According to EAM (force field), orthorhombic AlCu (space group Imma) has an energy per atom referenced to the R-3m atomic arrangement of 0.468 meV/atom.

According to MEAM (force field), tetragonal CoCu (space group P4/mmm) has an energy per atom referenced to the R-3m atomic arrangement of 58.49 meV/atom.